Within PBE0-D3(BJ), the gas-phase reaction PH2(OtBu) → PH2 + OtBu is found to have a P-O distance to the leaving ligand in the reactant of 1.629 Å, a total Wiberg-Mayer bond order to the leaving ligand of 0.88, a relaxed force constant of the bond that breaks of 439 N/m, a Bader charge on the leaving ligand in the reactant of -0.76 e and an electronic dissociation energy to unrelaxed fragments of 337 kJ/mol. the gas-phase reaction PCl2(OEt) → PCl2 + OEt was studied in PBE0-D3(BJ), where its P-O distance to the leaving ligand in the reactant equals 1.588 Å, its total Wiberg-Mayer bond order to the leaving ligand equals 0.93, its relaxed force constant of the bond that breaks equals 493 N/m, its Bader charge on the leaving ligand in the reactant equals -0.73 e and its electronic dissociation energy to unrelaxed fragments equals 377 kJ/mol.